First-principles data

Task: estimate the r2SCAN on HSE06 geometries result for Mo on C's site in C (space group Fd-3m) (charge +1, spin 1/2, about C2v symmetry, nucleus: C with 3 C at 1.50 to 1.54 Å and 1 Mo at 1.86 Å, 1.86 Å from the atom with the most spin, mean of 2 alike).
Answer: spin density integrated over the atom's Voronoi cell 0.014 electrons

Task: estimate the r2SCAN on HSE06 geometries result for the Ti-Mg pair (Ti_Hf–Mg_Hf) in m-HfO2 (charge -1, spin 1/2, about C1 symmetry, nucleus: Hf with 7 O at 2.03 to 2.23 Å, 2.17 Å from the atom with the most spin) (remark: this charge is never the stable one).
Answer: spin density integrated over the atom's Voronoi cell -0.012 electrons